At the rev-vdW-DF2 level, BHOH(ads) → BOH(ads) + H(ads) on the Mo(321) surface (remark: this method missed its lab check) shows a forward barrier E$_a$,fwd, referenced to the adsorbed reactant of 0.18 eV.

According to r2SCAN, N on O's site in amorphous In-Ga-Zn oxide (In:Ga:Zn = 4:1:1) (at an O site originally bonded to Ga at 1.85 Å, Ga at 1.87 Å, In at 2.13 Å) (remark: a learned potential made the glass; not checked against measurements, and a related check on crystals missed; one site in one model) has a transition level ε(+1/-1) measured from the VBM of 0.52 eV.

According to CCSD(T)//ωB97X-D3(BJ), gas-phase N$_2$⁺ production via e⁻ + HN$_3$ → N$_2$⁺ + NH + 2e⁻ (parent molecule: hydrazoic acid) has an E$_{th}$ (thermochemical, 0 K) of 16.09 eV.

At the RPBE on rescaled r2SCAN geometries level, a fluorine interstitial (F$_{\mathrm{i}}$) in AlMo$_3$ (Pm$\bar{3}$n, #223) (another low site, F next to 1 Al and 3 Mo, 1.47 Å from the nearest ideal Al site) (remark: not checked against measurements) shows a relative energy E$_{rel}$ with respect to the site most favoured by r2SCAN (F with 1 Al and 3 Mo neighbours, no zero-point correction) of 0.05 eV.

According to r2SCAN+rVV10, the reconstructed hydroxylated (0001) surface of hexagonal La$_2$O$_3$ with 7.5 of its OH groups per nm² replaced by bromine (1.20 nm² cell) (remark: a rebuilt layer, which a real surface needn't reach) has an average Bader atomic charge before the modification, for lifted surface La bonded to 3 of the added Br of 2.13 e, a mean Bader charge after the modification, lifted surface La bonded to 3 Br of the added atoms of 2.11 e, an average length of the intact La–O back bonds before surface modification (lifted surface La bonded to 3 added Br) of 2.531 Å and a d$_{avg}$ of uncleaved lanthanum–oxygen back bonds once the surface is modified (lifted surface La carrying 3 added Br) of 2.414 Å.

According to DD-PBE0, one added water molecule (whole or as two hydroxyls) in amorphous Ga-Zn oxide (Ga:Zn = 1:1) (at a site beside a void where it rests at charge 0 as two hydroxyls, with O bonded to Zn at 1.93 Å, Zn at 2.00 Å, Zn at 2.10 Å, and O bonded to Zn at 1.90 Å) (remark: a learned potential made the glass; not checked against measurements, and a related check on crystals missed; one site in one model) has a reaction energy for dissociation of the molecule into two hydroxyls of -0.06 eV.

According to r2SCAN, an O vacancy near the interfaces of HfO$_2$ over SiO$_2$ on Si(001) (2.2 Å into the amorphous SiO2 from interface 4, the lower (001) face of Si against SiO2, at a site bonded to 2 Si, Fermi level at the VBM of Si, against O2 molecules) (remark: one site in one model; a nearby site is lower; a lower state of another sort isn't counted; not checked against measurements) has a formation energy (q = +2) of 6.93 eV.

At the r2SCAN level, oxygen vacancy near the a-Al$_2$O$_3$/a-SiO$_2$ interface (5.2 Å into the amorphous Al2O3 from interface 1, total charge +1, reaction: H in the O vacancy → the vacancy + H on a nearby anion) (remark: one path at one site in one model; not checked against measurements) shows an activation barrier in the forward direction of 3.24 eV.